{"formula": "a-InZnO (In:Zn = 5:1)", "case": "Zn atom (neighbours O at 1.96, 2.02 and 2.08 Å; H at 1.68 Å; nearest metal Zn at 2.79 Å; 1.68 Å from the defect) at an O vacancy holding one H (charge +1; as H on metal; the missing O was bonded to 4 In and 1 Zn; nearest metals Zn at 1.9 Å, In at 2.4 Å, In at 2.6 Å, In at 2.8 Å and In at 2.8 Å)", "xc": "r2SCAN meta-GGA", "remark": "not checked against measurements; a learned potential made the glass; without the cell's charged background, about 0.2 eV higher per unit of positive charge; with the core hole its sign may differ", "initial-state Zn 1s core-level shift (CLS) from the mean Zn binding energy in the defect-free film [eV]": 0.88, "initial-state chemical shift of the Zn 1s XPS binding energy from the same atom's defect-free value [eV]": 0.95}
{"formula": "anatase (TiO2)", "case": "Cu atom occupying a Ti lattice site (Cu(Ti)), charge +1, spin 2, about Cs symmetry, nucleus: O with 2 Ti at 1.89 to 1.96 Å and 1 Cu at 1.95 Å, 1.95 Å from the atom with the most spin, mean of 2 alike", "xc": "HSE06 hybrid DFT", "remark": "a lower, rearranged state exists", "principal component of A(¹⁷O) with the smallest absolute value [MHz]": -13.0, "intermediate-magnitude principal value of the ¹⁷O hyperfine tensor [MHz]": -14.6, "¹⁷O A-tensor eigenvalue of largest magnitude [MHz]": -31.0, "core-polarisation term of the isotropic ¹⁷O HFCC [MHz]": 5.39}